Calculated properties

La2MgTiO6 in P21/c, holes | r²SCAN + spin-orbit coupling | Seebeck coefficient at 600 K and a carrier concentration of 1e+18 cm⁻³: 782 μV/K | Seebeck coefficient at 600 K and a carrier concentration of 1e+19 cm⁻³: 584 μV/K | Seebeck coefficient at 600 K and a carrier concentration of 1e+20 cm⁻³: 388 μV/K | Seebeck coefficient at 600 K and a carrier concentration of 1e+21 cm⁻³: 207 μV/K
AuRhS₂ in R3̄m, rhombohedral, n-type conduction | HSE06 + spin-orbit coupling | Seebeck coefficient at 600 K and a carrier concentration of 1e+18 cm⁻³: -623 μV/K | Seebeck coefficient at 600 K and a carrier concentration of 1e+19 cm⁻³: -426 μV/K | Seebeck coefficient at 600 K and a carrier concentration of 1e+20 cm⁻³: -234 μV/K | Seebeck coefficient at 600 K and a carrier concentration of 1e+21 cm⁻³: -87 μV/K
Na₂CrO₄ in Cmcm, orthorhombic, n-type conduction | r²SCAN + spin-orbit coupling | Seebeck coefficient at 600 K and a carrier concentration of 1e+18 cm⁻³: -810 μV/K | Seebeck coefficient at 600 K and a carrier concentration of 1e+19 cm⁻³: -612 μV/K | Seebeck coefficient at 600 K and a carrier concentration of 1e+20 cm⁻³: -414 μV/K | Seebeck coefficient at 600 K and a carrier concentration of 1e+21 cm⁻³: -219 μV/K
In3SiF7 in Cm, holes | HSE06 + spin-orbit coupling | Seebeck coefficient at 600 K and a carrier concentration of 1e+18 cm⁻³: 698 μV/K | Seebeck coefficient at 600 K and a carrier concentration of 1e+19 cm⁻³: 500 μV/K | Seebeck coefficient at 600 K and a carrier concentration of 1e+20 cm⁻³: 302 μV/K | Seebeck coefficient at 600 K and a carrier concentration of 1e+21 cm⁻³: 108 μV/K
MgHgTe₂ in P4̄m2, tetragonal, hole-type charge carriers | HSE06 + spin-orbit coupling | Seebeck coefficient at 600 K and a carrier concentration of 1e+18 cm⁻³: 579 μV/K | Seebeck coefficient at 600 K and a carrier concentration of 1e+19 cm⁻³: 383 μV/K | Seebeck coefficient at 600 K and a carrier concentration of 1e+20 cm⁻³: 198 μV/K | Seebeck coefficient at 600 K and a carrier concentration of 1e+21 cm⁻³: 71 μV/K
Bi2MoO6 in Cmce, electrons | HSE06 + spin-orbit coupling | Seebeck coefficient at 600 K and a carrier concentration of 1e+18 cm⁻³: -523 μV/K | Seebeck coefficient at 600 K and a carrier concentration of 1e+19 cm⁻³: -324 μV/K | Seebeck coefficient at 600 K and a carrier concentration of 1e+20 cm⁻³: -130 μV/K
Cu₂SiSe₂S in Cmc2₁, orthorhombic, n-type conduction | r²SCAN + spin-orbit coupling (remark: The undoped crystal's own electrons and holes change the coefficient by 10 μV/K or more up to 10¹⁸ per cm³ at 900 K, and the second set's often at heavier doping and lower temperature too. Those values hang on the gap, and on giving electrons and holes the same relaxation time. r2SCAN usually makes a gap too narrow. HSE06 gives these bands a gap of 1.87 eV) | Seebeck coefficient at 600 K and a carrier concentration of 1e+18 cm⁻³: -612 μV/K | Seebeck coefficient at 600 K and a carrier concentration of 1e+19 cm⁻³: -417 μV/K | Seebeck coefficient at 600 K and a carrier concentration of 1e+20 cm⁻³: -238 μV/K | Seebeck coefficient at 600 K and a carrier concentration of 1e+21 cm⁻³: -89 μV/K
orthorhombic ZnSiN2 in Pna21, electrons | HSE06 + spin-orbit coupling | Seebeck coefficient at 600 K and a carrier concentration of 1e+18 cm⁻³: -448 μV/K | Seebeck coefficient at 600 K and a carrier concentration of 1e+19 cm⁻³: -255 μV/K | Seebeck coefficient at 600 K and a carrier concentration of 1e+20 cm⁻³: -94 μV/K